DFT results

Formula	Case	Functional	Binding energy relative to the valence band maximum [eV]
sulvanite-type TaCu<sub>3</sub>S<sub>4</sub>	Cu 2p3/2 core level	HSE06	929.70